First-principles data

Formula; Symmetry; Theory; Result
TiTaMn2Ir2Al2; P-4m2, #115; DFT-r2SCAN; "electrons per atom (filled shells, Ir 5d) 8.0; band centre from the Fermi level (filled shells, Ir 5d) -3.98 eV; electrons per atom (filled shells, Al 3p) 2.5; band centre from the Fermi level (filled shells, Al 3p) -3.94 eV"
Y3Sc2Sn3; P6_3/mcm, #193; DFT-r2SCAN; "electrons per atom (filled shells, Sn 5p) 3.3; band centre from the Fermi level (filled shells, Sn 5p) -2.23 eV"
C10H7CuN7O; P-1; r²SCAN+rVV10; "electrons per atom (filled shells, Cu 3d) 9.2; band centre from the valence band top (filled shells, Cu 3d) -2.08 eV; electrons per atom (filled shells, C 2p) 2.5; band centre from the valence band top (filled shells, C 2p) -4.87 eV; electrons per atom (filled shells, O 2p) 4.6; band centre from the valence band top (filled shells, O 2p) -4.59 eV"
Pd6CuSn; P4/mmm, #123; DFT-r2SCAN; "electrons per atom (filled shells, Pd 4d) 9.4; band centre from the Fermi level (filled shells, Pd 4d) -2.64 eV; electrons per atom (filled shells, Cu 3d) 9.7; band centre from the Fermi level (filled shells, Cu 3d) -2.12 eV; electrons per atom (filled shells, Sn 5s) 1.3; band centre from the Fermi level (filled shells, Sn 5s) -8.07 eV"
Ti2Co3Ge; P6_3/mmc, #194; DFT-r2SCAN; "electrons per atom (filled shells, Ge 4p) 3.3; band centre from the Fermi level (filled shells, Ge 4p) -4.31 eV"
Cr2Pd9Te; P4/mmm, #123; DFT-r2SCAN; "electrons per atom (filled shells, Te 5p) 3.8; band centre from the Fermi level (filled shells, Te 5p) -5.32 eV"
Sc4MoRu5; P4/mmm, #123; DFT-r2SCAN; "electrons per atom (filled shells, Sc 3d) 1.8; band centre from the Fermi level (filled shells, Sc 3d) -1.94 eV; electrons per atom (filled shells, Mo 4d) 5.0; band centre from the Fermi level (filled shells, Mo 4d) -3.45 eV; electrons per atom (filled shells, Ru 4d) 7.5; band centre from the Fermi level (filled shells, Ru 4d) -2.12 eV"
Rb6ZnS4; P6_3mc, #186; r²SCAN+rVV10; "electrons per atom (filled shells, Rb 4p) 6.0; band centre from the valence band top (filled shells, Rb 4p) -10.62 eV; electrons per atom (filled shells, Zn 3d) 10; band centre from the valence band top (filled shells, Zn 3d) -5.28 eV; electrons per atom (filled shells, S 3p) 5.4; band centre from the valence band top (filled shells, S 3p) -0.67 eV"
MoPd9Au2; P4/mmm, #123; DFT-r2SCAN; "electrons per atom (filled shells, Mo 4d) 4.9; band centre from the Fermi level (filled shells, Mo 4d) -3.19 eV; electrons per atom (filled shells, Pd 4d) 9.3; band centre from the Fermi level (filled shells, Pd 4d) -2.68 eV; electrons per atom (filled shells, Au 5d) 9.7; band centre from the Fermi level (filled shells, Au 5d) -4.01 eV"
SrPdZn6; P4/mmm; DFT-r2SCAN; "electrons per atom (filled shells, Pd 4d) 9.6; band centre from the Fermi level (filled shells, Pd 4d) -3.28 eV; electrons per atom (filled shells, Zn 3d) 10; band centre from the Fermi level (filled shells, Zn 3d) -7.39 eV"
Na3SrB5O10; P-1; DFT-r2SCAN; "electrons per atom (filled shells, B 2p) 1.1; band centre from the valence band top (filled shells, B 2p) -4.74 eV; electrons per atom (filled shells, O 2p) 5.0; band centre from the valence band top (filled shells, O 2p) -2.65 eV"
CuMn(SeO4)2; C2/m, #12; r²SCAN+U; "electrons per atom (filled shells, O 2p) 4.9; band centre from the valence band top (filled shells, O 2p) -3.52 eV"
Cu3CrSe4; I-42m; DFT-r2SCAN; "electrons per atom (filled shells, Cu 3d) 9.6; band centre from the Fermi level (filled shells, Cu 3d) -2.23 eV; electrons per atom (filled shells, Cr 3d) 4.8; band centre from the Fermi level (filled shells, Cr 3d) -2.24 eV; electrons per atom (filled shells, Se 4p) 4.7; band centre from the Fermi level (filled shells, Se 4p) -3.31 eV"
CaLa2B10O19; C2; DFT-r2SCAN; "electrons per atom (filled shells, O 2p) 4.9; band centre from the valence band top (filled shells, O 2p) -2.95 eV"
PbErCuSe3; Pnma, #62; DFT-r2SCAN; "electrons per atom (filled shells, Pb 6s) 2.0; band centre from the valence band top (filled shells, Pb 6s) -7.83 eV; electrons per atom (filled shells, Pb 6p) 1.5; electrons per atom (filled shells, Er 5d) 1.9; electrons per atom (filled shells, Cu 3d) 9.7; band centre from the valence band top (filled shells, Cu 3d) -1.93 eV"
Mg2AuGa3; Pmm2, #25; DFT-r2SCAN; "electrons per atom (filled shells, Au 5d) 9.7; band centre from the Fermi level (filled shells, Au 5d) -5.49 eV; electrons per atom (filled shells, Ga 4s) 1.3; band centre from the Fermi level (filled shells, Ga 4s) -6.80 eV; electrons per atom (filled shells, Ga 4p) 2.7; band centre from the Fermi level (filled shells, Ga 4p) -3.65 eV"
Cs2SrPbCl6; Fm-3m, #225; r²SCAN+rVV10; "electrons per atom (filled shells, Cs 5p) 6.0; band centre from the valence band top (filled shells, Cs 5p) -7.07 eV; electrons per atom (filled shells, Pb 6s) 2.0; band centre from the valence band top (filled shells, Pb 6s) -5.50 eV; electrons per atom (filled shells, Pb 6p) 1.3; electrons per atom (filled shells, Cl 3p) 5.7"
YMg3Ni7Rh; R3m, #160; DFT-r2SCAN; "electrons per atom (filled shells, Y 4d) 2.5; band centre from the Fermi level (filled shells, Y 4d) -2.67 eV; electrons per atom (filled shells, Ni 3d) 8.9; band centre from the Fermi level (filled shells, Ni 3d) -1.87 eV; electrons per atom (filled shells, Rh 4d) 8.5; band centre from the Fermi level (filled shells, Rh 4d) -2.64 eV"
GdOsB2; Pnma, #62; DFT-r2SCAN; "electrons per atom (filled shells, B 2p) 2.5; band centre from the Fermi level (filled shells, B 2p) -4.20 eV"
Eu3GaO6; Cmc2_1, #36; DFT-r2SCAN; "electrons per atom (filled shells, Ga 4p) 0.8; band centre from the valence band top (filled shells, Ga 4p) -3.63 eV; electrons per atom (filled shells, O 2p) 4.8; band centre from the valence band top (filled shells, O 2p) -2.43 eV"
ScMgCd2; Fm-3m, #225; DFT-r2SCAN; "electrons per atom (filled shells, Sc 3d) 2.4; band centre from the Fermi level (filled shells, Sc 3d) -1.59 eV; electrons per atom (filled shells, Cd 4d) 9.9; band centre from the Fermi level (filled shells, Cd 4d) -9.32 eV"
YZrGa3; Cmcm, #63; DFT-r2SCAN; "electrons per atom (filled shells, Ga 4p) 2.4; band centre from the Fermi level (filled shells, Ga 4p) -2.71 eV"
FePd2; I4/mmm, #139; DFT-r2SCAN; "electrons per atom (filled shells, Fe 3d) 6.4; band centre from the Fermi level (filled shells, Fe 3d) -3.95 eV; electrons per atom (filled shells, Pd 4d) 9.4; band centre from the Fermi level (filled shells, Pd 4d) -3.10 eV"
UNiZn; P-62m; DFT-r2SCAN; "electrons per atom (filled shells, Zn 3d) 9.9; band centre from the Fermi level (filled shells, Zn 3d) -7.23 eV"